First-principles data

| Compound | Symmetry | System | Functional | Lowest Γ-point phonon frequency excluding acoustic modes (imaginary reported as negative) [cm-1] |
|---|---|---|---|---|
| InGa6P7 | R3m | at 6 GPa | GGA-PBEsol | 37.48 |